| compound | case | theory | remark | result |
|---|---|---|---|---|
| OH/H-terminated Si(100)-(2×1) (one of each per dimer, all OH on the same side of the dimer row) | band of the Si-H stretch of SiH bonded to three Si (2 modes per cell) at the reacting site before the step O-H* + MoO2Cl2 → O-MoO2Cl* + HCl, supercell cross-section 1.2 nm² | rev-vdW-DF2 | - | mean harmonic wavenumber weighted by IR intensity 2075 cm^-1 |
| α-cristobalite SiO2(101) with 4.9 single silanols per nm² | band of the Hf-Cl stretch of Cl bonded to Hf (one mode per cell) at the reacting site after the step Hf-O-H* + HfCl4 → Hf-O-HfCl3* + HCl (earlier: HfCl4 binds at O-H and loses Cl as HCl, then H2O replaces the grafted group's Cl with OH, releasing HCl (three times)), 1.6 nm² cell | PBEsol | such values missed their lab check in r2SCAN+rVV10; the product may have lower forms; less sure, as it couples to atoms that were held | ω_harm 326 cm^-1 |